compound  symmetry  case  method  ground-state q_Bader(Y) [e]
hexagonal La2O3  #164  complex formed by germanium at the lanthanum position and yttrium at the lanthanum position, charge +1, atom: Y with 6 O at 2.23 to 2.48 Å, part of the defect  r2SCAN  2.21